Simulation summary

With scalar-relativistic Hartree-Fock, we obtain for an isolated pair of neutral Ca and Rh atoms (lowest electronic state found, relative to the separate atoms) (remark: not checked against measurements) an interatomic potential at 0.25 Å of 9409.5 eV, an interatomic potential at 0.3 Å of 6283.1 eV, an interatomic potential at 0.35 Å of 4255.5 eV, an interatomic potential at 0.4 Å of 2964.0 eV, an interatomic potential at 0.45 Å of 2136.2 eV and an interatomic potential at 0.5 Å of 1577.5 eV.

With scalar-relativistic PBE0, we obtain for a single gas-phase pair of neutral Ga and In atoms (lowest-lying state found, measured from the free-atom dissociation limit) (remark: not checked against measurements) an interatomic potential at 2.2 Å of -0.469 eV and an interatomic potential at 2.4 Å of -1.052 eV.

With scalar-relativistic ωB97M-V, we obtain for a single gas-phase pair of neutral He and V atoms (lowest-lying state found, measured from the free-atom dissociation limit) (remark: not checked against measurements) an interatomic potential at 0.6 Å of 75.34 eV, an interatomic potential at 0.7 Å of 47.46 eV, an interatomic potential at 0.8 Å of 30.57 eV, an interatomic potential at 0.9 Å of 19.67 eV, an interatomic potential at 1 Å of 12.52 eV and an interatomic potential at 1.1 Å of 7.878 eV.

Calculations on a single gas-phase pair of neutral Kr and Hg atoms (lowest-lying state found, measured from the free-atom dissociation limit) with scalar-relativistic Hartree-Fock (remark: not checked against measurements) yield an interatomic potential at 1.4 Å of 50.36 eV, an interatomic potential at 1.5 Å of 35.08 eV, an interatomic potential at 1.6 Å of 24.75 eV, an interatomic potential at 1.8 Å of 12.80 eV, an interatomic potential at 2 Å of 6.972 eV and an interatomic potential at 2.2 Å of 3.964 eV.

Calculations on a single gas-phase pair of neutral B and C atoms (lowest-lying state found, measured from the free-atom dissociation limit) with scalar-relativistic MP2 (remark: not checked against measurements) yield an interatomic potential at 0.6 Å of 59.06 eV, an interatomic potential at 0.7 Å of 36.02 eV, an interatomic potential at 0.9 Å of 9.660 eV, an interatomic potential at 1 Å of 3.287 eV, an interatomic potential at 1.1 Å of -0.681 eV and an interatomic potential at 1.2 Å of -2.680 eV.

With scalar-relativistic CCSD(T), we obtain for a single gas-phase pair of neutral Ar and Au atoms (lowest-lying state found, measured from the free-atom dissociation limit) (remark: not checked against measurements) an interatomic potential at 0.45 Å of 2720.2 eV, an interatomic potential at 0.5 Å of 1973.1 eV, an interatomic potential at 0.6 Å of 1111.1 eV, an interatomic potential at 0.7 Å of 658.2 eV, an interatomic potential at 0.8 Å of 394.0 eV and an interatomic potential at 0.9 Å of 240.9 eV.

With scalar-relativistic LDA, we obtain for an isolated pair of neutral B and In atoms (lowest electronic state found, relative to the separate atoms) (remark: not checked against measurements) an interatomic potential at 0.4 Å of 966.0 eV, an interatomic potential at 0.45 Å of 713.1 eV, an interatomic potential at 0.5 Å of 538.6 eV, an interatomic potential at 0.6 Å of 310.3 eV, an interatomic potential at 0.7 Å of 180.4 eV and an interatomic potential at 0.8 Å of 108.0 eV.

With scalar-relativistic PBE0, we obtain for a single gas-phase pair of neutral Mg and Al atoms (lowest-lying state found, measured from the free-atom dissociation limit) (remark: not checked against measurements) an interatomic potential at 0.8 Å of 100.4 eV, an interatomic potential at 0.9 Å of 64.02 eV, an interatomic potential at 1 Å of 42.96 eV, an interatomic potential at 1.1 Å of 30.21 eV, an interatomic potential at 1.2 Å of 22.06 eV and an interatomic potential at 1.3 Å of 16.50 eV.

Calculations on a single gas-phase pair of neutral Fe and Hf atoms (lowest-lying state found, measured from the free-atom dissociation limit) with scalar-relativistic ωB97M-V (remark: not checked against measurements) yield an interatomic potential at 0.7 Å of 664.0 eV, an interatomic potential at 0.8 Å of 365.3 eV and an interatomic potential at 0.9 Å of 206.3 eV.

With scalar-relativistic MP2, we obtain for a single gas-phase pair of neutral S and Lu atoms (lowest-lying state found, measured from the free-atom dissociation limit) (remark: not checked against measurements) an interatomic potential at 1 Å of 119.7 eV, an interatomic potential at 1.3 Å of 30.57 eV, an interatomic potential at 1.4 Å of 18.99 eV, an interatomic potential at 1.5 Å of 10.91 eV, an interatomic potential at 1.6 Å of 4.984 eV and an interatomic potential at 1.8 Å of -1.769 eV.

With scalar-relativistic CCSD(T), we obtain for an isolated pair of neutral Ge and Kr atoms (lowest electronic state found, relative to the separate atoms) (remark: not checked against measurements) an interatomic potential at 2.4 Å of 0.631 eV, an interatomic potential at 2.6 Å of 0.240 eV and an interatomic potential at 2.8 Å of 0.059 eV.

With scalar-relativistic CCSD(T), we obtain for a single gas-phase pair of neutral As and Ir atoms (lowest-lying state found, measured from the free-atom dissociation limit) (remark: not checked against measurements; lacks spin-orbit coupling, which matters here) an interatomic potential at 1 Å of 199.3 eV, an interatomic potential at 1.1 Å of 124.6 eV, an interatomic potential at 1.2 Å of 76.46 eV, an interatomic potential at 1.3 Å of 45.92 eV, an interatomic potential at 1.4 Å of 26.59 eV and an interatomic potential at 1.5 Å of 14.32 eV.

Calculations on a single gas-phase pair of neutral As and Os atoms (lowest-lying state found, measured from the free-atom dissociation limit) with scalar-relativistic r²SCAN (remark: not checked against measurements) yield an interatomic potential at 0.8 Å of 504.7 eV and an interatomic potential at 0.9 Å of 308.5 eV.

With scalar-relativistic PBE0, we obtain for an isolated pair of neutral Sn and Os atoms (lowest electronic state found, relative to the separate atoms) (remark: not checked against measurements) an interatomic potential at 0.4 Å of 8313.3 eV, an interatomic potential at 0.45 Å of 5758.6 eV, an interatomic potential at 0.5 Å of 4119.1 eV, an interatomic potential at 0.6 Å of 2258.6 eV, an interatomic potential at 0.7 Å of 1293.1 eV and an interatomic potential at 0.8 Å of 759.7 eV.

With scalar-relativistic CCSD(T), we obtain for a single gas-phase pair of neutral Li and Ge atoms (lowest-lying state found, measured from the free-atom dissociation limit) (remark: not checked against measurements) an interatomic potential at 0.07 Å of 11630.5 eV, an interatomic potential at 0.1 Å of 6806.6 eV, an interatomic potential at 0.125 Å of 4741.8 eV, an interatomic potential at 0.15 Å of 3447.5 eV, an interatomic potential at 0.2 Å of 1965.6 eV and an interatomic potential at 0.25 Å of 1208.7 eV.

Calculations on a single gas-phase pair of neutral H and Sc atoms (lowest-lying state found, measured from the free-atom dissociation limit) with scalar-relativistic LDA (remark: not checked against measurements) yield an interatomic potential at 0.25 Å of 361.7 eV, an interatomic potential at 0.3 Å of 251.6 eV, an interatomic potential at 0.35 Å of 178.5 eV, an interatomic potential at 0.4 Å of 128.5 eV, an interatomic potential at 0.45 Å of 93.66 eV and an interatomic potential at 0.5 Å of 69.16 eV.